Simulation summary

Calculations on SrHo$_2$Al$_2$O$_7$ in No. 139 with HSE06 with spin-orbit coupling where it matters, over all directions (remark: without spin-orbit coupling) yield an electron effective mass m* of 0.57 m₀.
With r2SCAN, without spin-orbit coupling, over all directions, we obtain for Zn2SnGeN4 in Pmn21 an electron effective mass m* of 0.14 m₀.
Calculations on RbNd2CuS4 in Cmcm with r2SCAN+rVV10, without spin-orbit coupling, over all directions yield an electron effective mass m* of 0.63 m₀.
With HSE06 with spin-orbit coupling where it matters, over all directions, we obtain for ScGaO$_3$ in No. 185 an electron effective mass m* of 0.44 m₀.
With r2SCAN+rVV10, we obtain for Al2Ge2O7 in C2/c an electron effective mass m* of 0.41 m₀.
With HSE06 with spin-orbit coupling where it matters, over all directions, we obtain for BaMgO2 in P3121 an electron effective mass m* of 0.45 m₀.
Calculations on Bi3W2SbO12 in P1 with r2SCAN+rVV10 yield an electron effective mass m* of 1.52 m₀.
Calculations on In2SeS5 in P1 with r2SCAN+rVV10, without spin-orbit coupling, over all directions yield an electron effective mass m* of 1.73 m₀.